Calculated properties

RuSi (space group Pm-3m), dissolved Zn, rich limits set by the pure elements or spontaneous vacancies, ignoring other compounds by DFT (r2SCAN) (remark: this method missed its lab check; this route is in doubt) → Ru-rich equilibrium activation enthalpy of diffusion via V_Ru, with its most stable site as the zero of energy 7.17 eV, activation energy for Ru-vacancy-mediated diffusion at equilibrium under Si-rich conditions, referenced to the most stable site 6.36 eV
RuTi (space group Pm-3m), dissolved Mg, rich limits set by the pure elements or spontaneous vacancies, ignoring other compounds by RPBE on r2SCAN geometries (remark: the same calculation in r2SCAN missed its lab check; this route is in doubt) → Ru-rich equilibrium activation enthalpy of diffusion via V_Ru, with its most stable site as the zero of energy 9.04 eV, activation energy for Ru-vacancy-mediated diffusion at equilibrium under Ti-rich conditions, referenced to the most stable site 4.89 eV